First-principles data

orthorhombic TbOsB₂ (terbium osmium boride) [Pnma] | PBE | bulk modulus: 206 GPa
hexagonal Zr₂AgB₂ (zirconium silver boride) [P6₃/mmc] | r2SCAN | bulk modulus: 134 GPa